Calculated properties

outward diffusive transport of P at the mixed Co–Si termination of CoSi2(110) (1.2 P nm⁻², initial state: lowest-energy site 2.15–4.3 Å deep, final state: lowest-energy site ≤ 2.15 Å deep) was studied in r2SCAN+rVV10 on rescaled rev-vdW-DF2 geometries (remark: not checked against measurements; the saddle leads to a state with a displaced host atom; not the effective barrier, as the route passes a lower minimum that would trap the atom), where its energy of the saddle point relative to the starting site, without zero-point energy equals 0.20 eV.

interstitial O in amorphous In-Zn oxide (In:Zn = 1:1) (at a site where it rests at charge 0 as a peroxide ion, with O bonded to Zn at 1.99 Å, Zn at 2.16 Å, In at 2.21 Å, and O bonded to Zn at 2.12 Å, Zn at 2.19 Å, In at 2.30 Å) was studied in hybrid DFT (HSE06) (remark: a learned potential made the glass; not checked against measurements, and a related check on crystals missed; the RPA puts such levels lower in energy; one site in one model; includes a lasting rearrangement of the glass), where its trap depth Ec − Et (−2/0) equals 0.67 eV.

Within detailed balance with unit sticking on optB88-vdW//rev-vdW-DF2, NHNH adsorbed on Rh(100) (remark: the same calculation in rev-vdW-DF2 missed its lab check on binding energies) is found to have a log10 of the desorption rate constant in s⁻¹ at 200 °C of -13.8, a log10 of the desorption rate constant in s⁻¹ at 300 °C of -8.3 and a log10 of the desorption rate constant in s⁻¹ at 400 °C of -4.5.

The band of the umbrella of CH3 bonded to C (one mode per cell) at the reacting site after the step EtSH → SEt* + H* (EtSH dissociates at a bond to H) on clean Cu(111) surface (computational cell 0.9 nm² in area) was studied in r2SCAN+rVV10 (remark: not checked against measurements; the product may have lower forms), where its absolute IR intensity A per cell (E-field perpendicular to the surface) equals 0.0 km/mol.

Sc on Zn's site in ZnTe [F-43m] was studied in DD-RSH-CAM, where its nearest-neighbour Sc–Te distance, charge state +1 equals 2.74 Å, its displacement of Sc from the lattice site in charge state +1 equals 0.10 Å, its nearest-neighbour Sc–Te distance, charge state 0 equals 2.78 Å, its displacement of Sc from the lattice site in charge state 0 equals 0.03 Å, its nearest-neighbour Sc–Zn distance, charge state -1 equals 2.69 Å and its displacement of Sc from the lattice site in charge state -1 equals 0.33 Å.

Within PBEsol + Landauer transport, Ta at the Σ5 (310)[001] symmetric tilt grain boundary in fcc Ir (substituting for Ir, 4.28 solute atoms per nm²) (remark: the same calculation in r2SCAN missed its lab check on pure metals' clean boundaries; may not be converged) is found to have a solute-induced increase in specific grain boundary resistance of 0.195 fΩ m², a resistance-area product of 0.979 fΩ m², an average probability of electron reflection of 66.8 % and a G/A (Landauer) of 0.6825 ×10¹⁵ S/m².

Within PBEsol on HSE06 geometries, the (Bi(Ge) + v(Ge)) complex in diamond-cubic germanium [Fd-3m] (at the measured lattice, charge 0, spin 1/2, about Cs symmetry, nucleus: Bi with 3 Ge at 2.76 to 2.77 Å, part of the defect, 3.28 Å from the atom with the most spin) (remark: probably depends on the cell's size; sensitive to the k-mesh) is found to have a spin density integrated over the atom's Voronoi cell of 0.007 electrons.

Within DD-PBE0 on HSE06 geometries, the (Li(Al) + Si(Al)) complex in 2H-aluminum nitride (charge 0, spin 1/2, about C1 symmetry, nucleus: Al with 4 N at 1.87 to 1.91 Å, 1.89 Å from the atom with the most spin, the lower in isotropic coupling's size of 2 such) is found to have a ²⁷Al CQ of 5.49 MHz and a spin density integrated over the atom's Voronoi cell of -0.003 electrons.

perovskite KTaO3:Na (6 Na_K per 8 f.u.) (unstressed P42mc structure, one quasi-random configuration, a ≤ b ≤ c in pseudocubic notation) was studied in DFT-PBEsol (remark: not checked against measurements), where its cell length a equals 3.920 Å, its cell parameter along the b axis equals 3.931 Å, its lattice constant c equals 3.931 Å and its Vf.u. equals 60.57 Å3.

gaseous AsH2(SH) (name: (sulfanyl)arsine) was studied in binary-encounter-Bethe (BEB) theory on G0W0 levels//ωB97X-D3(BJ) (remark: not checked against measurements), where its total electron-impact ionization cross section at 10 eV equals 0.0351 Å², its total electron-impact ionization cross section at 12 eV equals 0.762 Å², its total electron-impact ionization cross section at 15 eV equals 2.24 Å², its total electron-impact ionization cross section at 20 eV equals 4.64 Å², its total electron-impact ionization cross section at 30 eV equals 7.60 Å² and its total electron-impact ionization cross section at 50 eV equals 9.34 Å².

A C atom (bonded to 2 H, N and C; one of 4 alike) of intact adsorbed Hf(NEtMe)4 on hydroxylated monoclinic HfO2(-111), with 2.3 terminal OH, 2.3 bridging OH and 2.3 H2O per nm² (coverage 0.76 per nm²) was studied in r2SCAN ΔSCF on r2SCAN+rVV10 geometries (remark: not checked against measurements; at best metastable, as a reacted form is lower; a bond of the surface opens), where its EB(C 1s) − EB(C 1s of C bonded to 2 H, N and C in gas-phase Hf(NEtMe)4) equals -0.81 eV, its initial-state effect on the C 1s BE shift, referenced to C with 2 H, N and C neighbours in gas-phase tetrakis(ethylmethylamido)hafnium equals 0.31 eV and its carbon 1s core-level shift, final-state component, relative to C bonded to 2 H, N and C in gaseous TEMAH equals -1.12 eV.

Within LC-ωPBE-D3(BJ)/SMD//B3LYP-D4, the Si-Ge hydrolysis step in acidic wet etching of SiGe (modeled by the SiH(OH)2-GeH3 cluster) with aqueous H3O⁺ (3 additional explicit water molecules, 1 M etchant, direct pathway without adduct formation) (remark: this method missed its lab check; probably too high, as the hydronium must stay beside the bond; ωB97M-V's barriers for Ge and SiGe are far above those from measured etch rates) is found to have a ΔG‡ at 25 °C (maximum rise in G from the reactants or any prior minimum) of 139.6 kJ/mol and a log10 of the pseudo-first-order Eyring rate constant per bond in s⁻¹ at 25 °C and 1 mol/L etchant of -11.7.

Within hybrid DFT (HSE06), interstitial-type O defect near the boundary of non-crystalline SiO2 on non-crystalline InGaZnO4 (1.8 Å from interface 1 in a-SiO2, bonded to 2 Si for q = +2 and to 2 Si for q = -2) (remark: one site in one model; a metastable level; includes a wider rearrangement of the stack; the defect moves or rebonds away from this site; not converged with the cell's size; an unsure charge correction; its depth differs with its charge; this method missed its lab check; includes rebonding) is found to have an ε_vert(+1→+2) − E_VBM(a-InGaZnO4) of -0.08 eV, an E_relax after vertical transition (+1 → +2) of 1.49 eV and a mass-weighted displacement ΔQ between charge states +2 and +1 of 8.8 amu^½ Å.

The (C(O) + F(O)) complex in monoclinic zirconium dioxide (charge 0, spin 1/2, on the O site with 4 Zr at a mean 2.21 Å and the O site with 3 Zr at a mean 2.09 Å, about C1 symmetry, nucleus: Zr with 5 O at 2.03 to 2.30 Å, 1 C at 2.20 Å and 1 F at 2.35 Å, 2.2 Å from the atom with the most spin) was studied in PBEsol on HSE06 geometries (remark: this charge is never the stable one; the sign means little, as η is near 1), where its ⁹¹Zr nuclear quadrupole coupling constant (NQCC) equals -40.2 MHz.

A pair made of arsenic incorporated on the silicon sublattice and vanadium incorporated on the silicon sublattice in 4H-silicon carbide [P6_3mc] (4H polytype, charge +1, spin 1/2, on the hexagonal site of Si and the quasi-cubic site of Si, about Cs symmetry, nucleus: C with 3 Si at 1.87 Å and 1 V at 1.97 Å, 1.97 Å from the atom with the most spin) was studied in PBEsol on HSE06 geometries, where its isotropic ¹³C hyperfine coupling constant equals -13.1 MHz, its b(¹³C) (where A∥ = a + 2b) equals 1.60 MHz and its spin density integrated over the atom's Voronoi cell equals 0.006 electrons.

Within TASK, a V_O + NH complex near the a-Al2O3/a-In3GaZn2O8 interface (distance from interface 1 into the amorphous In3GaZn2O8: 0.4 Å) (remark: one site in one model; shallow levels aren't counted; the passivant doesn't stay bonded at the defect; includes a wider rearrangement of the stack; a more oxidized form may be more stable) is found to have a stable defect charge at EF − EV = 0, with EV that of a-In3GaZn2O8 of 6 e.

Cr(i) in zinc-blende Si0.5Ge0.5 (an ordered alloy, charge +1, spin 5/2, about Td symmetry, nucleus: Cr with 4 Si at 2.51 Å and 6 Ge at 2.81 to 2.82 Å, part of the defect and with the most spin) was studied in PBEsol on HSE06 geometries (remark: transition-metal guests' couplings missed their lab check; the orbital term is left out, and may be large), where its isotropic ⁵³Cr hyperfine coupling constant equals 14.8 MHz and its b(⁵³Cr) (hyperfine convention A∥ = a_iso + 2b) equals 0.00 MHz.

A free-standing (101) slab, 1.25 nm thick, of iridium monosilicide [Pnma] (18-atomic-layer slab, Ir-terminated on both sides, unrelaxed spacing of 0.21 Å to the subsurface Si layer) was studied in PBEsol on rescaled r2SCAN geometries (remark: this method missed its lab check on elements' work functions), where its WF equals 4.73 eV.

Within r2SCAN + transition-state theory with a kT/h prefactor, the •Ge≡O3 defect near the GeO2/Ge(001) interface (3.7 Å into the amorphous GeO2 from interface 2, total charge 0, reaction: Ge• + H2O → Ge-OH + H) (remark: one path at one site in one model; the released atom ends up bonded, not free; the reactants have a lower arrangement; not checked against measurements) is found to have a log10 of the ZPE-corrected forward rate constant in s⁻¹ at 125 °C of -5.5 and a log10 of the ZPE-corrected forward rate constant in s⁻¹ at 400 °C of 2.3.

An O atom (bonded to 2 Ga and 1 Zn at 1.82 to 1.97 Å) (the lower in coupling of 2 such) in amorphous Ga-Zn-O with Ga:Zn = 2:1 (pristine structure from quench run 8) was studied in HSE06 on r2SCAN geometries (remark: such values missed their lab check; a learned potential made the glass), where its electric quadrupole coupling constant C_Q of the O-17 nucleus equals 5.33 MHz.

Within DFT-PBEsol, equiatomic iron-cobalt [Pm-3m] (under (110)[1-11] shear, all other stress components relaxed) is found to have a strain normal to the shear plane at 1.4% shear strain of 0.0 %, a strain normal to the shear plane at 3.5% shear strain of 0.1 %, a strain normal to the shear plane at 7% shear strain of 0.3 %, a strain normal to the shear plane at 10.5% shear strain of 0.6 %, a strain normal to the shear plane at 14% shear strain of 1.1 % and a strain normal to the shear plane at 16.2% shear strain of 1.3 %.

Within HSE06 on r2SCAN geometries, an In atom (bonded to 5 O; to 6 O without the defect; 2.34 Å from the defect) at an O vacancy holding two H (charge 0; as two H on metals; the missing O was bonded to 3 In; nearest metals In at 1.8 Å, In at 2.2 Å, In at 2.3 Å, In at 3.1 Å and In at 3.3 Å) in amorphous In-Zn-O with In:Zn = 5:1 (remark: such values missed their lab check, which had only other elements; a learned potential made the glass; includes a lasting rearrangement of the glass) is found to have a ¹¹⁵In C_Q of -104 MHz.

Within PBEsol ΔSCF on r2SCAN geometries, N on C's site next to Sn on C's site in C [Fd-3m] (charge -1, atom: Sn with 1 N at 1.84 Å and 8 C at 1.90 to 2.55 Å, part of the defect) (remark: such values missed their lab check, which had only other elements; one k-point can split like atoms by about 0.3 eV) is found to have a ΔEB(Sn 3d) relative to Sn_C (q = 0) of -1.09 eV.

The (Cu(Zn) + Na(Zn)) complex in zincite (zinc(II) oxide) (charge -1, spin 1/2, about Cs symmetry, nucleus: Zn with 4 O at 1.92 to 1.98 Å, 3.2 Å from the atom with the most spin, mean of 2 alike) was studied in PBEsol on HSE06 geometries, where its ⁶⁷Zn quadrupolar coupling constant CQ equals -8.81 MHz and its spin density integrated over the atom's Voronoi cell equals 0.004 electrons.

Au(Nb) in ferroelectric LN [R3c] (under the most favourable growth conditions for the dopant, Δμ_Au = 0 eV and Δμ_Nb = -7.72 eV relative to the elemental phases) was studied in r2SCAN with HSE06 band edges (remark: not checked against measurements), where its formation energy E_f of the defect with charge 0 for a Fermi level at the top of the valence band equals 3.88 eV, its formation energy E_f of the defect with charge -1 for a Fermi level at the top of the valence band equals 6.58 eV, its formation energy E_f of the defect with charge -2 for a Fermi level at the top of the valence band equals 9.27 eV, its formation energy E_f of the defect with charge -3 for a Fermi level at the top of the valence band equals 12.67 eV, its formation energy E_f of the defect with charge -4 for a Fermi level at the top of the valence band equals 16.27 eV and its E_form (EF at midgap) equals 3.88 eV.

Within rev-vdW-DF2//r2SCAN+rVV10, the reaction O-GaEt(OH)* + H2O → O-Ga(OH)2* + C2H6 (co-reactant's ligand exchange; following O-H* + GaEt3 → O-GaEt2* + C2H6 and then O-GaEt2* + H2O → O-GaEt(OH)* + C2H6; the grafted Ga is bonded to one O and one OH of the surface) on low-cristobalite SiO2(101) carrying 4.9 single (Q³) SiOH groups per 100 Å² (simulation box cross-sectional area: 1.63 nm2) (remark: not checked against measurements; includes a rearrangement of the surface) is found to have an adsorption energy E_ads of the reactant (negative = exothermic) of -0.92 eV.

The step along [1-11] on the (110) surface of WSi2 (C11b structure, unreconstructed, one layer high, from the vicinal (4 3 -1) surface with terraces 13.7 Å wide, third lowest-energy edge termination in PBEsol at midway chemical potentials, whose least coordinated atom is W with 5 neighbours, with 1 fewer Si atom per period than the crystal and its terraces would have) was studied in LDA on rescaled PBEsol geometries (remark: the same calculation in r2SCAN+rVV10 missed its lab check), where its E_step per period (μ halfway between the pure-element limits) equals 1962 meV, its formation energy per unit length of step edge (chemical potentials centered between the pure-element bounds) equals 435.7 meV/Å, its formation energy per step period at the chemical potential of elemental tungsten equals 1638 meV and its formation energy per step period at the chemical potential of elemental silicon equals 2286 meV.

A Si atom (bonded to 3 Si at 2.36 to 2.43 Å; 2.1 Å from the defect's centre; 7.5 Å into the Si from the other interface) at a Si vacancy (charge -2; 7.5 Å into the Si from the interface) in a stack of coherently strained Si0.75Ge0.25 on (001) silicon was studied in r2SCAN ΔSCF on HSE06 geometries (remark: atoms' shifts narrowly missed their lab check; one small model of the interface; the frozen core made Si's shifts 12% too large in test molecules), where its XPS binding-energy shift of Si 2p from the same atom's defect-free value equals -0.93 eV.

An O atom (neighbours Zn at 1.98 Å (which has 4 O), In at 2.05 Å (4 O), In at 2.07 Å (5 O); 2.35 Å from the defect) at an O vacancy (charge +2; the missing O was bonded to 2 In and 2 Zn; nearest metals In at 2.4 Å, In at 2.5 Å, Zn at 2.6 Å, Zn at 2.6 Å and Zn at 3.4 Å) in amorphous In-Zn-O with In:Zn = 1:5 was studied in r2SCAN with a full core hole (remark: such values missed their lab check; a learned potential made the glass), where its shift in the O K-edge absorption threshold with respect to the same atom without the defect equals -0.02 eV and its O K-edge XANES centroid shift (same atom, with defect minus without) equals -0.10 eV.

The band of the bend of OH bonded to three La (the highest in wavenumber of 4 such; one mode per cell) at the reacting site after the step O-H* + O-HfCl3* → (O)2HfCl2* + HCl (earlier: HfCl4 binds at O-H and loses Cl as HCl) on hydroxylated h-La2O3(0001) (10.0 OH nm⁻²) (computational cell 1.2 nm² in area) was studied in r2SCAN+rVV10 (remark: not checked against measurements; one of several forms of this termination; the product may have lower forms), where its absolute IR intensity A per cell (E-field perpendicular to the surface) equals 0.7 km/mol.

Within r2SCAN ΔSCF, a Ti atom (bonded to 5 O at 1.75 to 2.18 Å and 1 N at 2.06 Å; bonded to the added O; 1.9 Å into the amorphous Al2O3 from the electrode's outer plane) at interstitial O (1.7 Å into the amorphous Al2O3 from the electrode's outer plane) in a stack of amorphous Al2O3 between TiN(001) electrodes with 5.2 more O per nm² (remark: atoms' shifts narrowly missed their lab check; one small model of the interface; the stack has a lower, rebuilt form; includes a wider rearrangement of the stack; atoms move off their sites; a final state screened by an electron from the metal, up to 1 eV under the poorly screened one) is found to have a XPS binding-energy shift of Ti 2p from the same atom's defect-free value of 0.47 eV.

Within RPBE on rescaled r2SCAN geometries, F trapped at a vacancy in Nb [Im-3m] (vacancies in equilibrium, under 1 bar of F2, if no compound forms) (remark: not checked against measurements; beyond the dilute limit, so only a formal value) is found to have a log₁₀ ceq (dissolved F atoms per host atom, T = 100 °C) of 2.8, a log₁₀ ceq (dissolved F atoms per host atom, T = 400 °C) of 0.1 and a log₁₀ ceq (dissolved F atoms per host atom, T = 800 °C) of -1.1.